Simulation summary

At the optB88-vdW on rev-vdW-DF2 geometries level, an ordered monolayer of the phosphonic acid C12H27O3P (R-PO(OH)2 → RPO3* + H2, R = dodecyl) on adsorbate-free Rh(111) surface (grafting density 3.22 molecules/nm², 1 per simulation cell) (remark: not checked against measurements) shows a SAM formation energy per molecule vs the unfunctionalized surface and gas-phase precursor (negative if exothermic) of -2.20 eV. At the PBEsol on HSE06 geometries level, the calcium–tungsten complex (Ca_Hf–W_Hf) in monoclinic hafnium(IV) oxide [P21/c, #14] (charge -2, spin 1, about C1 symmetry, nucleus: Hf with 7 O at 2.06 to 2.25 Å, 3.41 Å from the atom with the most spin) (remark: hardly checked against measurements for such a metal; the isotropic part lacks core polarization) shows a Hf-177 isotropic HFCC of 9.20 MHz and an axial part (A∥ − A_iso)/2 of the ¹⁷⁷Hf hyperfine tensor of -0.25 MHz. At the rev-vdW-DF2 level, solid Os(tmeda)(acac)2 (molecular solid, P-1, 2 f.u. per primitive cell, assumed isostructural with the ruthenium analogue) shows an average Os–O bond length of 2.044 Å, an average Os–N bond length of 2.159 Å, a shortest intermolecular H···H distance of 2.12 Å, a minimum intermolecular C–H distance of 2.75 Å and a minimum intermolecular O–H distance of 2.54 Å. At the DFT-HSE06 level, a gallium dopant on a germanium site (Ga_Ge) in alpha-germanium(II) selenide [Pnma, #62] (atoms exchanged with reservoirs of the pure elements) (remark: not checked against measurements) shows an energy of defect formation with the Fermi level at the gap centre of -0.14 eV.